Simulation summary

## Si(100)-(2×1), with one Br on each dimer atom, one impact of a neutral 25 eV He atom, incident along the normal, aimed at a point 0.1 Å from the highest Si atom, on a line that passes 0.77 Å from Br 2.1 Å above the top and 0.10 Å from Si at the top, slab at 0 K, depths below the host's highest atom, negative above it
r²SCAN molecular dynamics results
remark: one trajectory, not a mean
net potential-energy increase ΔE$_p$ after 144.7 fs: 4.16 eV